Simulation summary

| Compound | Symmetry | Case | Functional | Workfunction [eV] |
|---|---|---|---|---|
| sodium oxide NaO3 | Imm2 | (010)-oriented surface, 16.2 Å film | DFT-HSE06 | 5.76 |